Computed values

[DD-PBE0] H interstitial defect in a low-density amorphous InGaZnO₄ network (4.75 g cm⁻³), mean value over the sites (remark: a learned potential made the glass; not checked against measurements; in r2SCAN it would probably ionise first at some sites): smallest activation energy for an elementary H jump between metal cations, charge state -1 = 0.73 eV
[HSE06 (relaxed in HSE06)] O vacancy that has trapped two H in amorphous In–Ga oxide of composition In:Ga = 1:2, mean value over the sites (remark: a learned potential made the glass; not checked against measurements; a larger cell would probably lower r2SCAN's barrier at some sites): lowest energy barrier for two metal-bonded hydrogen atoms to combine into H₂ in a single hop (charge state 0) = 1.91 eV, minimum elementary-step reaction barrier from two metal-coordinated H to one metal-coordinated H plus a hydroxyl (defect charge 0) = 1.30 eV
[HSE06 (relaxed in HSE06)] two H trapped at one O vacancy in amorphous In–Ga–Zn–O with an In:Ga:Zn cation ratio of 1:4:1, mean value over the sites (remark: a learned potential made the glass; not checked against measurements): smallest activation energy for an elementary H jump between metal cations, charge state 0 = 0.91 eV, minimum elementary-step reaction barrier from two metal-coordinated H to one metal-coordinated H plus a hydroxyl (defect charge 0) = 1.11 eV, lowest energy barrier for two metal-bonded hydrogen atoms to combine into H₂ in a single hop (charge state 0) = 1.46 eV
[HSE06] H interstitial in amorphous In-Zn-O (In:Zn = 1:2), site-averaged (n = 6), hydroxyl O bound to 2 In and 1 Zn (remark: a learned potential made the glass; not checked against measurements): lowest single-hop oxygen-to-oxygen proton migration barrier, charge +1 = 0.85 eV
[HSE06] H_i in a-In-Ga-Zn-O (In:Ga:Zn = 1:3:6), site-averaged (n = 6), hydroxyl O bound to 1 In and 2 Zn (remark: a learned potential made the glass; not checked against measurements): lowest single-hop oxygen-to-oxygen proton migration barrier, charge +1 = 0.72 eV
[HSE06 (relaxed in HSE06)] two H trapped at one O vacancy in amorphous In–Ga–Zn–O with an In:Ga:Zn cation ratio of 2:1:2, mean value over the sites (remark: a learned potential made the glass; not checked against measurements; a larger cell would probably lower r2SCAN's barrier at some sites): minimum elementary-step reaction barrier from two metal-coordinated H to one metal-coordinated H plus a hydroxyl (defect charge 0) = 1.27 eV, lowest energy barrier for two metal-bonded hydrogen atoms to combine into H₂ in a single hop (charge state 0) = 1.60 eV
[HISS] H interstitial in amorphous In-Ga-O (In:Ga = 1:1), mean value over the sites (remark: a learned potential made the glass; not checked against measurements; only 9 of 32 sites gave a value; in r2SCAN it would probably ionise first at some sites; a larger cell would probably lower r2SCAN's barrier at some sites): easiest single-hop barrier for conversion of metal-bound hydrogen to hydroxyl, charge state -1 = 1.36 eV